Computed values

With ωB97X-D3(BJ), we obtain for the reactant complex of the gas-phase ligand exchange AlH(CH3)2 + Al(N(CH3)2)3 → Al(N(CH3)2)(CH3)2 + AlH(N(CH3)2)2 (singlet) a Al-H distance (bond that the reaction forms) of 3.54 Å and a Al-H Mayer bond order (bond that the reaction forms) of 0.00.